{"compound": "potassium nickel bromide (K2NiBr6)", "space_group": "#128", "method": "r²SCAN+rVV10", "net magnetic moment [μB/atom]": 0.00}
{"compound": "Ca2NI", "space_group": "#194", "method": "r²SCANh", "net magnetic moment [μB/atom]": 0.00}
{"compound": "rhodium platinum indium phosphide (Rh4Pt4In2P)", "space_group": "#123", "method": "DFT (r2SCAN)", "net magnetic moment [μB/atom]": 0.00}
{"compound": "scandium iron silicide (ScFe2Si2)", "space_group": "#57", "method": "DFT (r2SCAN)", "net magnetic moment [μB/atom]": 0.00}
{"compound": "potassium thallium chromium fluoride (KTl2CrF6)", "space_group": "#225", "method": "DFT (r2SCAN)", "net magnetic moment [μB/atom]": 0.30}
{"compound": "Ba-Au compound Ba2Au", "space_group": "#166", "method": "DFT (r2SCAN)", "net magnetic moment [μB/atom]": 0.00}
{"compound": "NiSbSe", "space_group": "#198", "method": "DFT (r2SCAN)", "net magnetic moment [μB/atom]": 0.00}
{"compound": "CuAsS2", "space_group": "#122", "method": "r²SCANh", "net magnetic moment [μB/atom]": 0.00}